Simulation summary

Formula & Space group & Case & Theory & Remark & Result \\
\hline
a single Y adatom on Ru(0001) & - & - & transition-state theory on RPBE with r2SCAN+rVV10's prefactor & the same calculation in r2SCAN+rVV10 missed its lab check on barriers & jump rate per path along the easiest diffusion direction at 25 °C 1.8e+09 s⁻¹; jump rate per path along the easiest diffusion direction at 100 °C 7.3e+09 s⁻¹; jump rate per path along the easiest diffusion direction at 250 °C 3.6e+10 s⁻¹; jump rate per path along the easiest diffusion direction at 400 °C 8.7e+10 s⁻¹ \\
gas-phase dissociative ionization e⁻ + PtCpMe3 → PtCpMe2⁺ + CH3 + 2 e⁻ & - & - & PBE0-D3(BJ)//ωB97X-D3(BJ) & not checked against measurements & reaction threshold energy from thermochemistry at 0 K 9.08 eV \\
Si3N4 (amorphous, surface NH2: 4.3 nm⁻², surface NH: 4.3 nm⁻²) & - & etch step (*N)2(*NH)Si(OH) + H2O(g) + H2O(g) → (*N)2Si(OH)2···*NH2 + H2O(g) (H2O adding across the Si-N back bond (to *NH), with a second H2O as the proton's relay), the Si of the starting SiON₃ unit, with bonds of 1.64 Å to O and 1.71, 1.79, 1.86 Å to N, 1.16 nm² cell & r2SCAN+rVV10 & one patch of a glass that a learned potential made; one site of one small amorphous model; other bonds change too; the surface is metastable, as it has a lower form & transition-state shift in the cell's outward dipole moment, referenced to the surface before the step -0.12 e Å; partial atomic charge (Hirshfeld) of the reacting Si in the transition structure 0.55 e; partial atomic charge (Hirshfeld) of the reacting N in the transition structure -0.20 e \\
amorphous Al3O3N & - & reaction Al-O + H2 → Al-H + H-O of one molecule with one Al-O bond, at one 1.9 Å bond picked for a low transition state, with the attacked Al bonded to 5 O, and the leaving O to 3 Al at angles of 122° and 145° to the bond & PBE0-D3(BJ) on r2SCAN+rVV10 geometries & the same calculation in r2SCAN+rVV10 missed its lab check on reaction energies; a learned potential made the glass; the search is unsure in glasses with a metal; the molecule falls apart with no barrier & ΔE_rxn (vs. free molecule + empty glass, negative = favourable) 0.73 eV \\
HfZrO4 & Pc & interstitial N, net spin 0 μB at charge -1 and 1 μB at charge -2 & DFT-HSE06 & one charge is never the lowest (negative U); the host also self-traps holes; such values missed their lab check & full width at half maximum of the emission band at 0 K for hole capture at charge -2 0.70 eV \\
amorphous In-Ga oxide (In:Ga = 3:1) & - & O atom (bonded to 3 In and 1 Ga; 2.92 Å from the defect) at an O vacancy (charge 0; the missing O was bonded to 4 In; nearest metals In at 1.7 Å, In at 2.3 Å, In at 2.6 Å, In at 2.7 Å and Ga at 2.9 Å) & LAK on r2SCAN geometries & such values missed their lab check; a learned potential made the glass; it may ionize in a larger cell & NQCC C_Q for ¹⁷O 2.50 MHz \\
reaction Mo((CH3)3CN)2(N(CH3)2)2* → Mo(CH3C(CH2)(CH3)N)((CH3)3CN)(N(CH3)2)2* + H* on Si-terminated tetragonal MoSi2(112) precovered with 4.8 CH3 per nm² & - & in-plane cell area 1.65 nm² & RPBE//rev-vdW-DF2 & the surface itself rearranges; the layer rearranges into a higher form than its reference, and a lower one may exist; it binds differently on the clean surface & change in apparent activation energy relative to the clean surface, both measured from the gas phase 5.21 eV \\
the aqueous cleavage of the Ge-Ge bond of GeH-Ge at a corner of a ten-atom cage cut from germanium and capped with H, as on a (111) face (a cluster model of germanium) by water & - & 3 further explicit waters, in pure water, direct path with no adduct & ωB97M-V/C-PCM//B3LYP-D4 & this method missed its lab check; no saddle was found, so a constrained structure stands in for it & Gibbs free energy of the first transition state (Ge-O bond formation and Ge-Ge bond cleavage) relative to the separated reactants at 25 °C 179.5 kJ/mol \\